{"formula": "Ba-Rh-Sn compound BaRh2Sn", "sg": "No. 166", "xc": "DFT-LDA", "density of states within about 0.2 eV of the Fermi level [states/eV per atom]": 0.723, "mean Fermi velocity [10⁵ m/s]": 4.236}
{"formula": "W2VSi2C5", "sg": "No. 156", "xc": "optB88-vdW", "density of states within about 0.2 eV of the Fermi level [states/eV per atom]": 0.380}
{"formula": "Nb4AlC2P", "sg": "No. 187", "xc": "hybrid DFT (HSE06)", "density of states within about 0.2 eV of the Fermi level [states/eV per atom]": 0.313}
{"formula": "scandium niobium aluminum carbide (Sc2NbAlC)", "sg": "No. 123", "xc": "r2SCAN+SOC", "density of states within about 0.2 eV of the Fermi level [states/eV per atom]": 0.539}
{"formula": "YAsTe", "sg": "No. 129", "xc": "hybrid DFT (HSE06)", "density of states within about 0.2 eV of the Fermi level [states/eV per atom]": 0.258}
{"formula": "Pd-In-Ni-Sn compound PdInNiSn2", "sg": "No. 156", "case": "lattice parameters set to PdAuNiSn2 values", "xc": "WC", "density of states within about 0.2 eV of the Fermi level [states/eV per atom]": 0.494}
{"formula": "titanium zinc silicide (TiZn2Si)", "sg": "No. 123", "xc": "DFT-LDA", "density of states within about 0.2 eV of the Fermi level [states/eV per atom]": 0.308, "mean Fermi velocity [10⁵ m/s]": 6.079}
{"formula": "CrGeS2", "sg": "R-3m", "xc": "DFT (PBEsol)", "remark": "not the ground state", "density of states within about 0.2 eV of the Fermi level [states/eV per atom]": 0.613, "mean Fermi velocity [10⁵ m/s]": 3.383, "spin polarisation near the Fermi level [%]": 73.65, "shear modulus (Hill average) [GPa]": 19.39, "Young's modulus (Hill average) [GPa]": 53.03, "elastic constant C11 [GPa]": 87.04}